Formula & Symmetry & Functional & Remark & Formation energy [eV per atom] \\
\hline
CaPtAl & P-62m & r2SCAN & - & -0.99 \\
MgYCoCu3 & R3m & LAK & doubtful: it includes the strain energy of another functional's geometry & -0.02 \\
tetragonal Hf2Sb & #139 & r2SCAN & - & -0.45 \\
tetragonal Mg3RhAg2 & #123 & HSE06 & doubtful: it includes the strain energy of another functional's geometry & -0.39 \\
tetragonal CsAuO & #139 & r2SCAN & - & -0.95 \\
monoclinic Ca2AlBiO6 & #14 & MACE-MPA-0+D3(BJ) (machine-learned potential) & - & -2.54 \\
orthorhombic V2MoMn & #51 & mBEEF & doubtful: it includes the strain energy of another functional's geometry & -0.11 \\
orthorhombic Gd3Pd3CdSn2 & #38 & PET-OMat-S (machine-learned potential) & - & -0.84 \\